First-principles data

Task: estimate the r2SCAN result for CdSn5Te6 (C2/m) (+1% biaxial strain in the (001) plane).
Answer: maximum first-shell bond length around tin 3.235 Å and lattice strain perpendicular to the (001) planes -1.042 %

Q: What does PBEsol+DMFT give for orthorhombic Mn2IrCo2PdGa2 (Fmm2)?
A: The maximum dynamically screened moment of a d shell in the paramagnetic state is 3.766 Bohr magnetons and the maximum instantaneous local moment of a d shell is 3.888 Bohr magnetons.